rev-vdW-DF2 gives CH3OH/Ru(10-15) with 1.8 acac nm⁻² preadsorbed (1.69 nm² cell, acac: acetylacetonate) (remark: this method missed its lab check on clean surfaces) an adsorption energy (negative if bound) of -1.48 eV.